Relaxed structures from a DFT study of these cases:
- an O vacancy with 2 N in place of 2 O beside it near the interface of orthorhombic Hf0.5Zr0.5O2(100) on amorphous Al2O3
- an O vacancy near the interface of orthorhombic Hf0.5Zr0.5O2(100) on amorphous Al2O3

They can include metastable forms and reference structures, such as a clean host or a free molecule. Learned potentials proposed many of the starting structures, and made any amorphous part.

A periodic cell (Al54Hf25N2O178Zr25, charge +1, net moment 1 μB), relaxed in r2SCAN:
284
Lattice="11.3069 0 0 0.0483 11.343 0 0 0 24.4208" pbc="T T T"
O 7.112 3.962 0.047
O 6.206 1.584 0.09
O 3.619 8.183 0.108
O 7.494 8.719 0.125
O 4.49 10.77 0.092
O 1.397 3.412 0.168
O 4.693 4.479 0.223
O 8.62 6.128 0.155
O 10.076 10.09 0.376
O 8.978 2.173 0.482
O 11.129 6.457 0.519
O 1.816 10.986 0.523
Zr 6.43 11.079 0.932
Zr 4.142 6.384 1.049
Zr 1.916 1.649 1.136
Zr 8.868 4.256 1.141
Zr 11.1 8.333 1.225
Hf 1.076 5.069 1.414
Hf 9.875 0.619 1.539
Hf 5.544 3.033 1.451
Hf 7.545 7.218 1.497
Hf 3.253 9.729 1.458
O 3.793 1.811 1.803
O 8.175 10.946 1.969
O 10.656 4.028 2.064
O 1.55 8.588 2.066
O 5.931 6.167 2.227
O 9.446 7.916 2.415
O 0.416 1.129 2.492
O 2.8 5.631 2.526
O 5.094 10.2 2.467
O 7.314 3.402 2.554
O 6.071 1.204 2.697
O 3.867 7.991 2.733
O 1.638 3.386 2.779
O 8.374 5.668 2.788
O 10.587 10.257 2.848
O 0.382 6.389 3.11
O 7.103 8.533 3.112
O 2.649 10.93 3.123
O 9.398 1.754 3.211
O 4.881 3.928 3.215
Zr 4.357 0.63 3.715
Zr 8.813 9.652 3.701
Zr 11.154 2.883 3.772
Zr 2.121 7.418 3.787
Zr 6.596 5.12 3.854
Hf 7.56 1.832 4.06
Hf 3.077 4.077 4.105
Hf 9.885 6.364 4.066
Hf 5.332 8.644 4.083
Hf 0.81 10.887 4.088
O 3.177 2.011 4.622
O 10.004 4.33 4.65
O 7.725 11.106 4.628
O 5.444 6.603 4.698
O 0.955 8.85 4.653
O 0.154 1.266 5.129
O 2.419 5.813 5.139
O 9.225 8.088 5.095
O 4.693 10.378 5.122
O 6.944 3.519 5.18
O 5.805 1.291 5.366
O 1.313 3.543 5.404
O 8.097 5.825 5.377
O 3.564 8.111 5.394
O 10.369 10.36 5.426
O 8.85 2.009 5.823
O 4.353 4.28 5.84
O 11.13 6.551 5.822
O 6.631 8.837 5.808
O 2.091 11.066 5.837
Zr 1.955 1.774 6.394
Zr 8.761 4.072 6.391
Zr 4.245 6.347 6.41
Zr 11.019 8.62 6.4
Zr 6.517 10.889 6.382
Hf 9.984 0.6 6.712
Hf 5.51 2.864 6.729
Hf 0.979 5.137 6.716
Hf 7.78 7.414 6.705
Hf 3.265 9.684 6.739
O 3.793 1.718 7.291
O 10.592 3.976 7.289
O 6.103 6.243 7.252
O 1.552 8.546 7.309
O 8.33 10.8 7.315
O 0.456 1.097 7.743
O 2.749 5.635 7.738
O 7.279 3.393 7.759
O 9.541 7.93 7.776
O 5.058 10.182 7.796
O 6.158 1.139 8.031
O 1.605 3.371 8.047
O 8.481 5.659 7.987
O 3.915 7.934 8.036
O 10.669 10.18 8.031
O 9.401 1.743 8.482
O 4.919 3.968 8.484
O 0.401 6.272 8.474
O 7.185 8.496 8.461
O 2.692 10.805 8.487
Zr 4.395 0.582 9.029
Zr 11.087 2.869 9.044
Zr 6.682 5.114 8.991
Zr 2.135 7.378 9.028
Zr 8.86 9.699 9.08
Hf 3.101 3.981 9.314
Hf 9.906 6.367 9.348
Hf 0.826 10.859 9.284
Hf 7.611 1.819 9.425
Hf 5.403 8.577 9.397
O 5.427 6.51 9.822
O 3.182 1.97 9.912
O 1.01 8.839 9.949
O 10.021 4.35 9.962
O 7.711 11.137 9.982
O 0.17 1.218 10.324
O 2.47 5.698 10.287
O 7.047 3.565 10.356
O 9.363 8.084 10.444
O 4.752 10.323 10.467
O 8.072 5.881 10.573
O 10.334 10.422 10.627
O 5.736 1.322 10.726
O 1.313 3.525 10.744
O 3.579 8.04 10.732
O 6.819 8.829 11.016
O 2.099 11.005 11.133
O 8.905 2.008 11.162
O 4.384 4.154 11.196
O 11.237 6.596 11.207
Zr 1.873 1.629 11.532
Zr 4.231 6.16 11.512
Zr 11.113 8.747 11.644
Zr 8.666 4.138 11.671
Zr 6.49 10.79 11.736
Hf 0.98 5.116 11.958
Hf 7.952 7.406 11.973
Hf 3.336 9.653 12.015
Hf 10.027 0.62 12.15
Hf 5.356 2.67 12.239
O 5.815 6.876 12.45
O 10.548 4.169 12.61
O 8.469 10.689 12.705
O 3.427 1.962 12.781
O 2.608 6.16 12.832
O 1.619 8.522 12.857
O 0.403 1.643 12.953
O 7.103 3.364 12.978
O 8.322 5.695 13.125
O 9.74 8.045 13.111
O 11.122 10.326 13.105
O 6.084 0.864 13.224
N 5.074 9.617 13.182
O 9.438 2.009 13.861
Al 10.983 3.002 13.919
O 1.434 3.952 13.871
Al 5.783 7.958 13.875
O 7.506 8.271 13.853
O 2.779 10.569 13.856
Al 8.755 9.554 14.085
Al 2.905 2.884 14.211
O 4.414 3.782 14.17
Al 1.915 7.142 14.182
Al 1.177 9.973 14.225
Al 7.927 2.71 14.373
O 0.294 6.345 14.5
Al 7.69 5.684 14.785
O 5.966 6.022 14.825
Al 10.134 7.335 14.75
Al 6.394 0.293 14.856
Al 4.093 10.015 14.965
Al 4.486 5.174 15.214
O 1.6 8.468 15.332
O 7.788 10.532 15.27
O 8.143 4.097 15.443
O 2.757 5.878 15.374
O 10.064 9.037 15.389
O 7.002 1.785 15.487
Al 0.986 4.91 15.454
N 5.04 8.385 15.483
O 2.212 2.163 15.558
O 10.835 3.836 15.584
O 0.71 11.009 15.647
O 8.907 6.585 15.755
O 5.044 11.313 15.806
Al 1.612 0.918 16.541
O 3.136 10.075 16.537
Al 10.992 9.97 16.613
Al 9.406 3.931 16.701
O 4.411 4.886 16.967
Al 2.227 8.703 17.004
Al 8.167 10.277 16.982
Al 6.054 8.107 17.059
Al 7.324 1.98 17.185
O 1.171 5.238 17.243
O 9.073 2.285 17.325
O 7.805 8.603 17.333
Al 2.922 5.697 17.512
O 6.633 6.426 17.469
O 9.768 10.858 17.459
Al 4.314 11.053 17.501
O 7.247 0.284 17.736
Al 8.54 6.87 17.69
O 0.413 1.345 17.794
O 3.116 7.423 17.776
O 0.715 9.205 17.835
O 2.798 0.758 17.87
O 6.428 3.208 17.891
Al 5.907 4.838 17.925
O 5.308 9.453 17.919
O 9.033 5.069 17.998
O 10.32 7.184 18.249
Al 10.056 1.131 18.32
Al 0.197 5.88 18.601
O 5.036 0.295 19.039
Al 1.621 1.131 19.19
O 3.114 5.388 19.322
Al 11.337 8.361 19.313
Al 6.875 0.135 19.456
O 1.217 7.032 19.47
Al 4.997 9.274 19.617
O 1.67 2.89 19.743
O 5.828 4.944 19.687
O 7.985 6.809 19.719
O 10.201 2.18 19.805
O 10.858 4.789 19.816
Al 3.059 7.278 19.786
O 3.212 9.237 19.845
O 8.831 0.232 19.914
O 5.003 7.524 19.858
Al 9.042 5.154 19.978
O 0.511 11.209 19.995
O 9.81 8.923 20.145
Al 3.057 3.91 20.249
O 4.441 2.844 20.332
O 8.096 3.734 20.321
Al 6.297 6.47 20.334
O 6.825 1.641 20.367
Al 0.092 3.251 20.437
O 6.452 10.034 20.35
O 2.728 0.577 20.53
Al 4.404 1.095 20.461
Al 6.26 3.386 20.485
Al 8.605 2.024 20.635
Al 10.244 10.607 20.667
Al 2.036 10.267 20.757
O 0.811 8.956 20.976
Al 8.898 7.71 21.153
O 9.302 6.008 21.588
O 3.03 7.194 21.799
O 2.525 4.314 21.943
O 4.994 0.303 21.962
O 0.229 2.779 22.137
O 6.398 6.264 22.074
O 7.734 8.714 22.052
Al 6.321 10.312 22.102
O 6.219 3.515 22.291
O 8.742 2.073 22.401
O 0.463 6.361 22.441
Al 0.269 8.119 22.412
O 2.771 10.116 22.424
O 10.272 10.591 22.414
O 5.287 8.91 22.544
Al 2.126 5.918 22.645
Al 3.585 8.573 22.804
Al 1.807 2.996 22.923
O 9.866 8.005 22.91
Al 3.642 0.148 23.117
Al 6.572 7.79 23.111
Al 10.056 6.01 23.3
O 2.745 1.615 23.399
Al 7.291 2.488 23.394
Al 10.192 2.474 23.418
Al 6.048 4.981 23.402
Al 8.843 9.596 23.409
O 7.439 10.891 23.371
O 10.036 4.231 23.776
O 0.817 8.948 23.829
Al 0.249 10.689 23.816
O 11.154 1.105 24.231
O 5.921 6.687 24.335
O 2.415 5.845 24.374

A periodic cell (Al54Hf25N2O178Zr25, charge +1, net moment 1 μB), relaxed in r2SCAN:
284
Lattice="11.3069 0 0 0.0483 11.343 0 0 0 24.4208" pbc="T T T"
O 6.218 1.573 0.115
O 7.105 3.959 0.094
O 3.63 8.18 0.104
O 7.498 8.706 0.12
O 4.488 10.766 0.1
O 1.39 3.409 0.157
O 4.688 4.467 0.224
O 8.624 6.126 0.156
O 8.933 2.17 0.45
O 10.073 10.094 0.373
O 11.128 6.446 0.517
O 1.805 10.993 0.53
Zr 6.421 11.069 0.935
Zr 4.138 6.38 1.042
Zr 1.902 1.652 1.139
Zr 8.866 4.269 1.143
Zr 11.085 8.327 1.209
Hf 1.074 5.062 1.407
Hf 3.238 9.725 1.45
Hf 9.858 0.623 1.538
Hf 5.539 3.028 1.461
Hf 7.534 7.217 1.494
O 3.78 1.81 1.81
O 8.161 10.945 1.968
O 10.647 4.014 2.061
O 1.531 8.588 2.053
O 5.916 6.172 2.229
O 9.432 7.924 2.412
O 0.395 1.139 2.498
O 2.785 5.635 2.522
O 5.072 10.205 2.474
O 7.301 3.406 2.586
O 6.051 1.208 2.721
O 3.848 7.99 2.715
O 1.624 3.388 2.779
O 8.359 5.67 2.785
O 10.562 10.276 2.836
O 0.357 6.381 3.102
O 7.079 8.537 3.104
O 2.626 10.933 3.118
O 9.367 1.756 3.212
O 4.863 3.934 3.22
Zr 4.326 0.642 3.712
Zr 8.787 9.67 3.69
Zr 11.125 2.896 3.776
Zr 2.089 7.427 3.77
Zr 6.578 5.124 3.856
Hf 7.533 1.847 4.083
Hf 3.056 4.085 4.106
Hf 9.861 6.376 4.062
Hf 5.302 8.655 4.064
Hf 0.78 10.907 4.077
O 3.149 2.018 4.628
O 0.899 8.864 4.622
O 7.679 11.111 4.625
O 9.973 4.34 4.66
O 5.418 6.613 4.696
O 0.116 1.282 5.136
O 2.387 5.821 5.125
O 9.181 8.101 5.086
O 4.657 10.391 5.119
O 6.901 3.538 5.215
O 3.515 8.132 5.341
O 5.782 1.304 5.41
O 1.279 3.551 5.399
O 8.067 5.839 5.376
O 10.311 10.388 5.404
O 8.811 2.032 5.833
O 11.095 6.573 5.804
O 6.582 8.853 5.805
O 2.048 11.086 5.824
O 4.308 4.276 5.855
Zr 1.927 1.792 6.395
Zr 8.708 4.089 6.412
Zr 4.199 6.365 6.384
Zr 10.962 8.646 6.363
Zr 6.478 10.897 6.38
Hf 9.956 0.629 6.71
Hf 0.919 5.143 6.704
Hf 7.723 7.422 6.7
Hf 3.235 9.702 6.694
Hf 5.465 2.878 6.775
O 1.502 8.589 7.248
O 3.754 1.704 7.304
O 10.545 3.975 7.301
O 6.057 6.252 7.252
O 8.276 10.857 7.309
O 2.687 5.661 7.712
O 0.423 1.117 7.752
O 7.242 3.404 7.816
O 9.483 7.961 7.76
O 5.011 10.209 7.8
O 3.881 7.951 7.924
O 1.584 3.384 8.046
O 8.414 5.676 7.993
O 10.616 10.21 7.988
O 6.082 1.175 8.148
O 0.316 6.281 8.434
O 9.36 1.759 8.508
O 4.867 4.017 8.496
O 7.128 8.546 8.453
O 2.649 10.803 8.475
Zr 2.053 7.422 8.931
Zr 6.591 5.169 9.026
Zr 8.835 9.731 9.031
Zr 4.316 0.564 9.063
Zr 11.078 2.87 9.051
Hf 3.044 4.069 9.336
Hf 9.826 6.421 9.335
Hf 5.322 8.625 9.337
Hf 0.774 10.86 9.285
Hf 7.578 1.86 9.473
O 5.369 6.612 9.812
O 0.818 8.821 9.869
O 3.259 2.023 9.951
O 10.078 4.384 10.026
O 7.673 11.155 9.992
O 2.351 5.78 10.236
O 0.143 1.234 10.342
O 6.93 3.593 10.436
O 9.18 8.136 10.417
O 3.408 8.117 10.472
O 8.066 5.839 10.553
O 4.687 10.352 10.582
O 10.228 10.474 10.61
O 1.328 3.489 10.711
O 5.821 1.321 11.01
O 11.04 6.657 11.149
O 6.626 8.869 11.057
O 1.982 10.955 11.068
O 8.905 2.053 11.172
O 4.303 4.339 11.17
Zr 1.905 1.574 11.519
Zr 4.085 6.429 11.582
Zr 10.952 8.779 11.605
Zr 8.688 4.141 11.684
Zr 6.569 10.785 11.714
Hf 0.818 5.158 11.776
Hf 7.792 7.352 11.97
Hf 3.224 9.481 12.01
Hf 5.303 2.969 12.126
Hf 10.07 0.677 12.19
O 5.962 6.577 12.362
O 3.514 2.003 12.707
O 10.61 4.136 12.685
O 1.411 8.55 12.715
O 2.351 5.889 12.764
O 8.371 10.827 12.828
O 0.478 1.648 12.961
O 7.124 3.218 12.987
O 8.367 5.656 13.142
O 9.577 8.062 13.14
O 11.021 10.354 13.093
N 3.92 7.923 13.154
O 5.462 11.08 13.581
O 7.196 8.446 13.66
O 2.733 10.62 13.653
O 9.543 1.992 13.882
Al 11.075 2.998 14.016
Al 2.239 7.205 14.031
Al 5.594 7.621 13.972
Al 8.68 9.463 14.079
Al 1.144 9.917 14.131
O 4.466 3.743 14.203
Al 3.029 2.732 14.263
O 1.523 3.643 14.323
Al 8.009 2.643 14.363
O 0.35 6.365 14.491
Al 10.185 7.287 14.735
Al 7.736 5.606 14.803
O 6.01 5.926 14.789
Al 3.871 11.165 14.884
Al 6.515 11.327 14.995
Al 4.491 5.166 15.242
O 1.696 8.485 15.206
O 2.858 1.349 15.305
O 7.126 1.556 15.333
O 2.813 5.882 15.352
O 10.106 8.967 15.384
O 7.865 10.319 15.42
O 8.129 4.015 15.455
Al 1.019 4.998 15.468
O 10.811 3.916 15.631
O 0.714 10.95 15.576
O 8.897 6.582 15.731
N 5.14 8.016 15.69
O 5.14 0.133 16.078
O 3.136 10.271 16.401
Al 1.82 0.586 16.568
Al 11.06 9.875 16.573
Al 9.408 3.902 16.715
Al 2.398 8.714 16.824
O 4.441 4.849 16.987
Al 7.367 1.851 17.078
Al 8.28 10.164 17.123
O 9.126 2.206 17.232
Al 6.11 8.018 17.193
O 1.247 5.235 17.264
Al 2.983 5.734 17.514
O 6.728 6.318 17.498
O 7.856 8.531 17.532
O 9.892 10.79 17.508
Al 4.412 11.017 17.61
O 0.578 1.308 17.676
O 6.488 3.125 17.72
Al 8.593 6.812 17.72
O 7.35 0.211 17.783
O 3.112 7.459 17.808
O 0.859 9.166 17.762
Al 5.971 4.742 17.901
O 5.287 9.422 17.948
O 2.908 0.72 17.982
O 9.088 5.027 18.018
Al 10.21 1.133 18.181
O 10.385 7.163 18.221
Al 0.253 5.861 18.61
O 5.121 0.273 19.116
Al 1.683 1.13 19.205
O 3.174 5.394 19.329
Al 0.11 8.355 19.268
Al 6.952 0.112 19.51
O 1.244 7.006 19.517
O 10.256 2.121 19.71
O 1.71 2.885 19.728
O 5.91 4.856 19.666
O 8.04 6.755 19.74
Al 5.054 9.238 19.667
O 10.901 4.764 19.825
Al 3.083 7.278 19.78
O 5.072 7.478 19.821
O 3.283 9.226 19.912
O 8.826 0.168 20.037
Al 9.091 5.124 20.005
O 0.558 11.205 19.956
O 9.877 8.884 20.134
Al 3.097 3.912 20.25
O 8.169 3.69 20.337
Al 6.343 6.401 20.315
O 6.866 1.635 20.384
O 4.479 2.84 20.376
Al 0.117 3.212 20.408
O 6.504 9.997 20.377
Al 4.449 1.092 20.498
O 2.761 0.588 20.588
Al 8.662 1.967 20.622
Al 6.322 3.353 20.559
Al 10.294 10.578 20.66
Al 2.084 10.268 20.774
O 0.856 8.972 20.972
Al 8.942 7.688 21.147
O 9.341 5.988 21.609
O 3.072 7.182 21.801
O 2.542 4.309 21.94
O 5.029 0.294 21.993
O 0.248 2.757 22.114
O 6.405 6.223 22.064
O 7.772 8.677 22.057
Al 6.348 10.303 22.118
O 6.285 3.482 22.341
O 8.793 2.053 22.391
O 0.49 6.374 22.444
Al 0.295 8.132 22.405
O 2.792 10.11 22.449
O 10.331 10.571 22.41
O 5.315 8.894 22.538
Al 2.147 5.917 22.636
Al 3.611 8.566 22.8
Al 1.824 2.991 22.915
O 9.898 7.999 22.927
Al 3.656 0.151 23.121
Al 6.594 7.757 23.093
Al 10.085 6.01 23.307
O 2.755 1.614 23.414
Al 10.219 2.476 23.406
Al 6.06 4.957 23.417
Al 8.859 9.579 23.406
O 7.465 10.881 23.382
Al 7.379 2.457 23.462
O 10.051 4.225 23.785
O 0.83 8.948 23.84
Al 0.258 10.689 23.823
O 11.148 1.113 24.248
O 5.928 6.67 24.327
O 2.417 5.837 24.372

A periodic cell (Al54Hf25N2O178Zr25), relaxed in r2SCAN:
284
Lattice="11.3069 0 0 0.0483 11.343 0 0 0 24.4208" pbc="T T T"
O 7.109 3.954 0.022
O 6.201 1.582 0.079
O 3.613 8.179 0.108
O 7.486 8.715 0.126
O 4.479 10.774 0.091
O 1.389 3.405 0.165
O 4.689 4.475 0.217
O 8.614 6.123 0.155
O 10.071 10.081 0.38
O 8.989 2.171 0.492
O 11.124 6.448 0.52
O 1.804 10.977 0.525
Zr 6.429 11.073 0.918
Zr 4.138 6.381 1.045
Zr 1.913 1.641 1.131
Zr 8.862 4.249 1.137
Zr 11.098 8.323 1.222
Hf 5.541 3.03 1.445
Hf 1.073 5.064 1.413
Hf 9.874 0.615 1.538
Hf 7.542 7.214 1.496
Hf 3.25 9.727 1.457
O 3.789 1.815 1.796
O 8.169 10.947 1.961
O 10.651 4.032 2.062
O 1.547 8.586 2.064
O 5.926 6.169 2.224
O 9.444 7.915 2.413
O 0.415 1.131 2.489
O 7.31 3.404 2.544
O 2.799 5.632 2.525
O 5.095 10.2 2.46
O 6.068 1.208 2.692
O 3.865 7.993 2.734
O 1.635 3.391 2.78
O 8.371 5.667 2.789
O 10.582 10.26 2.854
O 0.382 6.392 3.108
O 7.102 8.534 3.108
O 2.649 10.934 3.116
O 9.397 1.756 3.21
O 4.88 3.93 3.208
Zr 4.357 0.634 3.713
Zr 8.809 9.653 3.703
Zr 11.151 2.886 3.773
Zr 2.12 7.422 3.79
Zr 6.593 5.125 3.855
Hf 7.56 1.835 4.058
Hf 3.077 4.082 4.106
Hf 9.884 6.367 4.067
Hf 5.332 8.65 4.083
Hf 0.809 10.892 4.09
O 3.179 2.017 4.616
O 10.006 4.335 4.647
O 7.727 11.113 4.619
O 5.447 6.608 4.696
O 0.96 8.856 4.653
O 0.156 1.273 5.125
O 2.421 5.82 5.141
O 9.229 8.093 5.093
O 4.694 10.384 5.112
O 6.947 3.524 5.174
O 5.809 1.298 5.364
O 1.317 3.55 5.408
O 8.099 5.83 5.377
O 3.569 8.118 5.396
O 10.377 10.365 5.43
O 8.852 2.017 5.819
O 4.359 4.291 5.835
O 11.134 6.558 5.82
O 6.637 8.846 5.798
O 2.097 11.075 5.83
Zr 1.958 1.782 6.399
Zr 8.763 4.079 6.397
Zr 4.249 6.357 6.416
Zr 11.024 8.628 6.409
Zr 6.521 10.897 6.385
Hf 9.985 0.608 6.716
Hf 5.513 2.873 6.731
Hf 0.983 5.147 6.724
Hf 7.785 7.425 6.708
Hf 3.267 9.695 6.742
O 3.797 1.731 7.28
O 10.596 3.988 7.286
O 6.104 6.258 7.255
O 1.556 8.559 7.31
O 8.335 10.808 7.305
O 0.458 1.109 7.737
O 2.756 5.647 7.742
O 7.28 3.408 7.755
O 9.547 7.938 7.773
O 5.06 10.197 7.779
O 6.161 1.154 8.03
O 8.484 5.67 7.988
O 3.919 7.946 8.041
O 10.67 10.192 8.036
O 1.609 3.389 8.056
O 7.188 8.512 8.443
O 9.406 1.762 8.474
O 4.92 3.984 8.481
O 0.408 6.287 8.475
O 2.693 10.823 8.478
Zr 4.401 0.599 9.034
Zr 11.092 2.88 9.05
Zr 6.686 5.129 9.001
Zr 2.146 7.389 9.043
Zr 8.857 9.709 9.096
Hf 3.108 4.005 9.329
Hf 0.831 10.867 9.289
Hf 7.618 1.83 9.432
Hf 9.911 6.381 9.356
Hf 5.415 8.591 9.406
O 5.441 6.525 9.842
O 3.185 1.991 9.903
O 10.028 4.364 9.958
O 1.023 8.849 9.952
O 7.724 11.158 9.962
O 0.187 1.232 10.314
O 2.48 5.722 10.3
O 7.057 3.581 10.355
O 9.372 8.095 10.444
O 4.759 10.341 10.431
O 8.074 5.899 10.571
O 10.351 10.43 10.627
O 5.731 1.348 10.729
O 3.596 8.057 10.747
O 1.323 3.547 10.758
O 6.84 8.85 10.987
O 2.12 11.024 11.131
O 8.92 2.02 11.155
O 4.398 4.179 11.193
O 11.238 6.596 11.21
Zr 1.885 1.646 11.536
Zr 4.242 6.183 11.546
Zr 8.677 4.159 11.672
Zr 11.125 8.749 11.656
Zr 6.476 10.817 11.752
Hf 0.982 5.127 11.99
Hf 7.94 7.428 11.989
Hf 3.358 9.681 12.027
Hf 10.03 0.622 12.154
Hf 5.368 2.704 12.26
O 5.797 6.94 12.501
O 10.552 4.156 12.62
O 8.481 10.7 12.693
O 3.443 1.96 12.779
O 0.413 1.636 12.947
O 2.619 6.155 12.854
O 1.625 8.514 12.866
O 7.13 3.399 12.978
O 8.357 5.715 13.109
O 9.739 8.057 13.104
N 5.132 9.761 13.107
O 11.136 10.327 13.101
O 6.151 0.946 13.226
O 7.499 8.316 13.841
O 9.449 1.975 13.858
Al 10.993 2.984 13.927
O 1.436 3.932 13.874
Al 5.754 8.108 13.877
O 2.803 10.511 13.884
Al 8.754 9.575 14.085
Al 2.912 2.878 14.22
O 4.394 3.81 14.158
Al 1.95 7.147 14.215
Al 1.182 9.954 14.234
Al 7.929 2.672 14.36
O 0.298 6.336 14.469
Al 10.139 7.334 14.738
Al 6.37 0.302 14.847
Al 7.733 5.627 14.771
O 6.048 5.869 14.86
Al 4.126 9.95 15.006
Al 4.497 5.215 15.217
O 7.788 10.566 15.255
O 8.216 4.05 15.418
O 2.713 5.84 15.403
N 4.86 8.272 15.412
O 1.541 8.458 15.357
O 10.043 9.034 15.383
O 6.984 1.792 15.5
O 2.226 2.101 15.536
Al 0.986 4.913 15.453
O 10.862 3.808 15.594
O 0.687 10.997 15.639
O 8.922 6.565 15.74
O 5.031 11.319 15.808
Al 1.642 0.861 16.539
O 3.086 10.118 16.548
Al 10.978 9.953 16.61
Al 9.428 3.909 16.705
Al 5.934 8.064 16.907
O 4.382 4.878 16.971
Al 2.226 8.703 17
Al 8.133 10.256 16.964
Al 7.32 1.974 17.192
O 9.074 2.267 17.334
O 1.132 5.236 17.254
O 7.739 8.582 17.258
Al 2.892 5.692 17.502
O 6.601 6.425 17.474
O 9.743 10.829 17.464
Al 4.31 11.054 17.494
O 7.238 0.275 17.741
Al 8.488 6.874 17.654
O 0.42 1.302 17.785
O 3.051 7.413 17.816
O 0.703 9.202 17.843
O 2.819 0.789 17.892
O 6.424 3.2 17.915
Al 5.889 4.834 17.905
O 5.268 9.422 17.866
O 9.016 5.062 17.986
O 10.282 7.188 18.245
Al 10.059 1.104 18.306
Al 0.158 5.88 18.601
O 5.031 0.249 19.048
Al 1.617 1.127 19.189
O 3.081 5.378 19.323
Al 11.311 8.354 19.305
Al 6.876 0.108 19.458
O 1.166 7.016 19.504
Al 4.981 9.258 19.568
O 1.649 2.882 19.746
O 5.805 4.936 19.676
O 7.96 6.803 19.719
O 10.189 2.155 19.799
O 10.827 4.773 19.812
Al 3.024 7.271 19.774
O 3.194 9.236 19.842
O 8.812 0.21 19.937
O 4.963 7.516 19.868
Al 9.014 5.149 19.96
O 0.501 11.21 20.005
Al 3.041 3.899 20.24
O 9.792 8.916 20.15
O 4.424 2.826 20.313
O 8.083 3.718 20.314
Al 6.267 6.468 20.314
O 6.441 9.996 20.334
O 6.81 1.623 20.362
Al 0.068 3.24 20.431
Al 6.244 3.373 20.447
O 2.717 0.573 20.541
Al 4.397 1.077 20.451
Al 8.591 2.007 20.628
Al 10.238 10.595 20.673
Al 2.025 10.261 20.755
O 0.789 8.963 20.981
Al 8.875 7.698 21.14
O 9.284 5.999 21.582
O 3.005 7.19 21.805
O 2.517 4.301 21.943
O 4.991 0.289 21.954
O 0.211 2.771 22.134
O 6.378 6.261 22.062
O 7.725 8.705 22.054
Al 6.315 10.288 22.085
O 6.192 3.512 22.266
O 8.723 2.068 22.4
O 0.448 6.347 22.444
Al 0.259 8.106 22.407
O 2.761 10.108 22.426
O 10.257 10.582 22.421
Al 2.113 5.905 22.642
O 5.277 8.902 22.556
Al 3.573 8.564 22.799
Al 1.792 2.983 22.916
O 9.857 7.994 22.914
Al 3.637 0.141 23.105
Al 6.562 7.779 23.106
Al 10.042 6.003 23.291
O 2.735 1.605 23.396
Al 7.255 2.489 23.359
Al 10.176 2.467 23.418
Al 6.036 4.976 23.384
Al 8.836 9.586 23.406
O 7.426 10.879 23.362
O 10.025 4.226 23.771
O 0.809 8.936 23.826
Al 0.241 10.678 23.815
O 11.148 1.095 24.225
O 5.918 6.677 24.331
O 2.41 5.838 24.372
